Q: What does r2SCAN meta-GGA give for Zn$_{5}$MgO$_{6}$ (P3m1, #156)?
A: The harmonic mean of the directional hole effective masses is 0.727 m_0.

Q: What does DFT (PBEsol) give for ordered Sr$_{0.5}$Ca$_{0.5}$Mo$_{0.5}$W$_{0.5}$O$_{4}$ (I$\bar{4}$, #82)?
A: The harmonic mean of the directional hole effective masses is 2.442 m_0.

Q: What does PBE+D3(BJ) give for ReWNbS$_{6}$ (Cm, #8)?
A: The harmonic mean of the directional hole effective masses is 0.712 m_0.

Task: estimate the DFT (PBEsol) result for OsSr$_{2}$H$_{6}$ (Fm$\bar{3}$m, #225) (remark: doubtful).
Answer: harmonic mean of the directional hole effective masses 4.608 m_0

Q: What does GLLB-SC give for ZrSn2S6 (C2/m)?
A: The harmonic mean of the directional hole effective masses is 0.824 m_0.

Q: What does DFT (PBE) give for ordered MgSi$_{0.5}$Ge$_{0.5}$N$_{2}$ (Pc, #7)?
A: The harmonic mean of the directional hole effective masses is 1.699 m_0 and the excess enthalpy over a mechanical mixture of Pna21 MgGeN$_{2}$ and Pna21 MgSiN$_{2}$ is 3.096 meV/atom.

Task: estimate the DFT (PBEsol) result for Si$_{2}$GeO$_{6}$ (C222, #21) (remark: doubtful).
Answer: harmonic mean of the directional hole effective masses 3.014 m_0

Task: estimate the GLLB-SC result for MgZnBr4 (C2/m) (remark: doubtful).
Answer: harmonic mean of the directional hole effective masses 1.167 m_0

Q: What does DFT (PBEsol) give for HfZrGeTiO$_{8}$ (I$\bar{4}$, #82)?
A: The harmonic mean of the directional hole effective masses is 2.046 m_0, the shear modulus (VRH average) is 50.17 GPa, the E$_{VRH}$ is 139.9 GPa, the elastic stiffness constant C$_{11}$ is 398.1 GPa, the elastic stiffness constant C$_{12}$ is 183.6 GPa and the elastic stiffness constant C$_{13}$ is 127.9 GPa.

Task: estimate the r2SCAN meta-GGA result for Bi$_{3}$TlK$_{2}$S$_{6}$ (C2/m, #12).
Answer: harmonic mean of the directional hole effective masses 0.530 m_0, maximum phonon frequency at Γ (simulation cell) 250.6 cm^-1 and excess enthalpy over a mechanical mixture of R$\bar{3}$m TlBiS$_{2}$ and R$\bar{3}$m KBiS$_{2}$ -1.229 meV/atom

Q: What does optB86b-vdW give for Ga$_{4}$AlInN$_{6}$ (Cm, #8)?
A: The harmonic mean of the directional hole effective masses is 0.497 m_0.

Q: What does DFT (PBEsol) give for AgKSb$_{2}$S$_{4}$ (C2, #5)?
A: The harmonic mean of the directional hole effective masses is 0.364 m_0 and the maximum phonon frequency at Γ (simulation cell) is 320.4 cm^-1.